DFT results

compound & space group & case & method & remark & result \\
\hline
SiO$_{2}$(101) (α-cristobalite) with 4.9 F nm⁻² & - & ligand transfer F* + GaCl3 → Cl* + GaFCl2, which hands Cl to a top Si atom (originally bonded to 3 O and 1 F), 1.63 nm² cell & rev-vdW-DF2//r2SCAN+rVV10 & not checked against measurements & reactant adsorption energy before reaction (negative means binding) -0.37 eV; energy change of reaction, separated reactants to products after desorption 0.82 eV; energy change from the separated reactants to the products as adsorbed, desorption not included 0.37 eV; desorption energy of the product molecule 0.46 eV \\
germanium vacancy (V_Ge) near the interface of SiO$_{2}$ with (001)-oriented Si$_{0.75}$Ge$_{0.25}$ biaxially strained to match silicon & - & 6.1 Å into the Si0.75Ge0.25 from interface 2, at a site bonded to 1 Ge + 3 Si, Fermi level at the VBM of Si0.75Ge0.25, against Ge & HSE06 & one site in one model; a nearby site is lower; a lower state of another sort isn't counted; not checked against measurements & E$_{f}$ (q = +1) 3.86 eV; E$_{f}$ (q = 0) 3.85 eV \\
In-Ga-O in the amorphous phase (In:Ga at. ratio 3:1) & - & In atom (bonded to 5 O and 1 H; to 5 O without the defect; 2.26 Å from the defect) at an O vacancy holding one H (charge +1; as H on metal; the missing O was bonded to 4 In; nearest metals In at 2.2 Å, In at 2.3 Å, In at 2.3 Å, In at 2.4 Å and In at 3.6 Å) & LAK on r2SCAN geometries & such values missed their lab check, which had only other elements; a learned potential made the glass & quadrupole coupling constant C_Q of ¹¹⁵In -321 MHz \\
In-Ga-O in the amorphous phase (In:Ga at. ratio 1:5) & - & O atom (bonded to 3 Ga; 2.98 Å from the defect) at an O vacancy holding one H (charge -1; as H on metal; the missing O was bonded to 3 Ga; nearest metals Ga at 1.9 Å, Ga at 2.1 Å, Ga at 2.2 Å, Ga at 3.2 Å and Ga at 3.3 Å) & HSE06 on r2SCAN geometries & such values missed their lab check; a learned potential made the glass; metals trap two of the electrons, and in HSE06 such forms are almost never as stable as charge +1 & C_Q (e²qQ/h) of ¹⁷O 4.48 MHz \\
elementary step CH$_{3}$CH$_{2}$OH* → CH$_{2}$CH$_{2}$OH* + H* on (CH$_{3}$)$_{3}$CN-covered Mo(110) with 2.9 preadsorbed (CH$_{3}$)$_{3}$CN per nm² & - & 1.75 nm² cell & rev-vdW-DF2 & this method missed its lab check on clean surfaces' barriers & activation energy (E$_{a}$) relative to the adsorbed reactant state 1.00 eV; reverse activation barrier from the separately adsorbed products 1.32 eV; apparent activation energy relative to the gas-phase reactant 0.38 eV \\
4H-SiC & - & Mg$_{\mathrm{Si}}$-Ge$_{\mathrm{Si}}$ associate, on the hexagonal site of Si and the quasi-cubic site of Si, net spin 3 μB at charge +1 and 2 μB at charge 0 & HSE06 & the pair isn't bound at some charges; such barriers missed their lab check, and real ones can be far lower & ΔE$_{b}$ for hole capture, q = 0 (classical, from potential energy curves along the configuration coordinate) 0.00 eV; hole capture barrier from Marcus theory (initial charge state 0) 0.00 eV \\
o-HfO$_{2}$ & Pca2$_{1}$ & V$_{\mathrm{O}}$-Sc$_{\mathrm{Hf}}$ associate, charge +2, spin 1/2, on the O site with 3 Hf at a mean 2.10 Å, about C1 symmetry, nucleus: O with 3 Hf at 2.10 to 2.14 Å, 2.59 Å from the atom with the most spin & HSE06 & the electron may be partly the host's own & ¹⁷O A$_{iso}$ -6.59 MHz; ¹⁷O anisotropic HFCC A$_{aniso}$ (A∥ = A$_{iso}$ + 2A_aniso) -6.35 MHz; nuclear quadrupole coupling constant of ¹⁷O 1.13 MHz; η 0.64; net spin within the atom's Voronoi cell 0.034 electrons; integrated s spin density inside the atomic PAW sphere 0.001 electrons \\
amorphous Ga$_{2}$O$_{3}$ & - & Ga atom (bonded to 3 O and 1 H; to 4 O without the defect; 1.70 Å from the defect) at an O vacancy holding one H (charge +1; as H on metal; the missing O was bonded to 3 Ga; nearest metals Ga at 1.7 Å, Ga at 1.9 Å, Ga at 2.8 Å, Ga at 2.9 Å and Ga at 3.2 Å) & r2SCAN & such values missed their lab check; a learned potential made the glass & ⁷¹Ga C_Q 28.4 MHz; quadrupole asymmetry parameter η 0.49 \\